[LDA] CuHfGe2 in #129, (101) surface plane, 10.4 Å film: work function = 5.04 eV
[r2SCAN+SOC] HfIrSn in F-43m, (110) surface, 6.7 Å film: work function = 4.20 eV
[GGA-PBEsol] IrRuZrSc in #216, (110) surface plane, 4.5 Å film: work function = 4.03 eV
[r²SCAN] PdMg2 in #140, (101) surface plane, 6.3 Å film: work function = 3.86 eV